Calculated properties

polar orthorhombic (Pca21) Hf0.5Zr0.5O2 with Sb on 12.5% of the cation sites and compensating vacancies on 3.12% of the O sites, stress-free, one quasi-random Hf14Zr14Sb4O62 cell, single domain, axis 1 the long one and 3 along the polarization as counted from fluorite / r²SCAN (remark: not checked against measurements) / elastic modulus C11 251 GPa / elastic modulus C22 311 GPa / elastic modulus C33 299 GPa / elastic modulus C23 94 GPa / elastic modulus C13 69 GPa / elastic modulus C12 104 GPa
vacancy-compensated Sr-doped Pca2₁ Hf0.5Zr0.5O2, Sr on 3.12% of cation sites and vacancies on 1.56% of O sites, film orientation (001), biaxial strain +3%, alloy model: one Zr16Hf15SrO63 SQS, domain state: single, tensor axes: 1 = long axis, 3 = P direction from the fluorite reference / LDA (remark: not checked against measurements) / elastic modulus C11 229 GPa / elastic modulus C22 340 GPa / elastic modulus C33 321 GPa / elastic modulus C23 102 GPa / elastic modulus C13 73 GPa / elastic modulus C12 60 GPa
vacancy-compensated Yb-doped Pca2₁ ZrO2, Yb on 6.25% of cation sites and vacancies on 1.56% of O sites, 0 GPa, Zr30Yb2O63 quasirandom supercell, single configuration, single domain, 1-axis on the long axis, 3-axis on the polarization vector as defined from cubic fluorite / LDA (remark: not checked against measurements) / elastic modulus C11 383 GPa / elastic modulus C22 384 GPa / elastic modulus C33 374 GPa / elastic modulus C23 134 GPa / elastic modulus C13 131 GPa / elastic modulus C12 165 GPa
wurtzite-structure AlN containing 25 at.% zinc and 12.5 at.% tantalum relative to total cations, unstressed single-domain crystal, disorder represented by a single Al30Zn12Ta6N48 quasirandom cell / r²SCAN (remark: not checked against measurements) / elastic modulus C11 317 GPa / elastic modulus C12 132 GPa / elastic modulus C13 110 GPa / elastic modulus C33 282 GPa / elastic modulus C44 90 GPa
polar orthorhombic (Pca21) ZrO2 with Ce on 6.25% of the cation sites, film orientation (111), biaxial strain 0%, alloy model: one Zr30Ce2O64 SQS, domain state: single, tensor axes: 1 = long axis, 3 = P direction from the fluorite reference / r²SCAN (remark: not checked against measurements) / elastic modulus C11 340 GPa / elastic modulus C22 381 GPa / elastic modulus C33 374 GPa / elastic modulus C23 128 GPa / elastic modulus C13 103 GPa / elastic modulus C12 134 GPa
vacancy-compensated Gd-doped Pca2₁ ZrO2, Gd on 12.5% of cation sites and vacancies on 3.12% of O sites, film orientation (111), biaxial strain 0%, alloy model: one Zr28Gd4O62 SQS, domain state: single, tensor axes: 1 = long axis, 3 = P direction from the fluorite reference / PBEsol (remark: not checked against measurements; a more distorted form of the stress-free polar phase is lower) / elastic modulus C11 320 GPa / elastic modulus C22 347 GPa / elastic modulus C33 361 GPa / elastic modulus C23 131 GPa / elastic modulus C13 117 GPa / elastic modulus C12 136 GPa
wurtzite Al0.67Sc0.33N with Ti on 2.08% of the cation sites and C on 2.08% of the anion sites, stress-free, one quasi-random Al31Sc16TiCN47 cell, single domain / PBEsol (remark: not checked against measurements) / elastic modulus C11 295 GPa / elastic modulus C12 151 GPa / elastic modulus C13 133 GPa / elastic modulus C33 177 GPa / elastic modulus C44 99 GPa
wurtzite Al0.75Sc0.25N carrying Si on the cation sublattice at 2.08% site occupancy and C on the anion sublattice at 2.08% site occupancy, unstressed single-domain crystal, disorder represented by a single Al35Sc12SiCN47 quasirandom cell / PBEsol (remark: not checked against measurements) / elastic modulus C11 313 GPa / elastic modulus C12 147 GPa / elastic modulus C13 128 GPa / elastic modulus C33 221 GPa / elastic modulus C44 99 GPa
vacancy-compensated Sr-doped Pca2₁ ZrO2, Sr on 3.12% of cation sites and vacancies on 1.56% of O sites, film orientation (111), biaxial strain -3%, alloy model: one Zr31SrO63 SQS, domain state: single, tensor axes: 1 = long axis, 3 = P direction from the fluorite reference / LDA (remark: not checked against measurements) / elastic modulus C11 424 GPa / elastic modulus C22 368 GPa / elastic modulus C33 316 GPa / elastic modulus C23 112 GPa / elastic modulus C13 145 GPa / elastic modulus C12 188 GPa
polar orthorhombic (Pca21) ZrO2 with Si on 6.25% of the cation sites, (111) film at 0% biaxial strain, one quasi-random Zr30Si2O64 cell, single domain, axis 1 the long one and 3 along the polarization as counted from fluorite / PBEsol (remark: not checked against measurements) / elastic modulus C11 304 GPa / elastic modulus C22 356 GPa / elastic modulus C33 365 GPa / elastic modulus C23 127 GPa / elastic modulus C13 103 GPa / elastic modulus C12 119 GPa
wurtzite-structure AlN containing 8.33 at.% calcium and 8.33 at.% titanium relative to total cations, (0001)-oriented film at +3% biaxial strain, single Al40Ca4Ti4N48 special quasirandom structure, monodomain / LDA (remark: not checked against measurements) / elastic modulus C11 295 GPa / elastic modulus C12 116 GPa / elastic modulus C13 120 GPa / elastic modulus C33 198 GPa / elastic modulus C44 113 GPa
wz-AlN with a cation-site La concentration of 33.3%, (0001)-oriented film at +2% biaxial strain, single Al32La16N48 special quasirandom structure, monodomain / r²SCAN (remark: not checked against measurements) / elastic modulus C11 172 GPa / elastic modulus C12 94 GPa / elastic modulus C13 96 GPa / elastic modulus C33 225 GPa / elastic modulus C44 50 GPa
wurtzite GaN with Sc on 50% of the cation sites, (0001) film at +1% biaxial strain, one quasi-random Ga24Sc24N48 cell, single domain / LDA (remark: not checked against measurements) / elastic modulus C11 268 GPa / elastic modulus C12 160 GPa / elastic modulus C13 134 GPa / elastic modulus C33 126 GPa / elastic modulus C44 91 GPa
polar orthorhombic (Pca21) ZrO2 with La on 6.25% of the cation sites, Ti on 3.12% of the cation sites and compensating vacancies on 1.56% of the O sites, stress-free, one quasi-random Zr29La2TiO63 cell, single domain, axis 1 the long one and 3 along the polarization as counted from fluorite / PBEsol (remark: not checked against measurements) / elastic modulus C11 310 GPa / elastic modulus C22 344 GPa / elastic modulus C33 337 GPa / elastic modulus C23 116 GPa / elastic modulus C13 100 GPa / elastic modulus C12 124 GPa
polar orthorhombic (Pca21) Hf0.5Zr0.5O2 with Te on 6.25% of the cation sites, 0 GPa, Hf15Zr15Te2O64 quasirandom supercell, single configuration, single domain, 1-axis on the long axis, 3-axis on the polarization vector as defined from cubic fluorite / r2SCAN+rVV10 (remark: not checked against measurements) / elastic modulus C11 373 GPa / elastic modulus C22 378 GPa / elastic modulus C33 370 GPa / elastic modulus C23 126 GPa / elastic modulus C13 115 GPa / elastic modulus C12 150 GPa
polar orthorhombic (Pca21) HfO2 with Al on 12.5% of the cation sites and compensating vacancies on 3.12% of the O sites, with the dopants filling adjacent cation planes in turn, normal to the polar phase's c axis, stress-free, Hf28Al4O62 cell, single domain, axis 1 the long one and 3 along the polarization as counted from fluorite / r²SCAN (remark: not checked against measurements) / elastic modulus C11 264 GPa / elastic modulus C22 379 GPa / elastic modulus C33 381 GPa / elastic modulus C23 125 GPa / elastic modulus C13 67 GPa / elastic modulus C12 107 GPa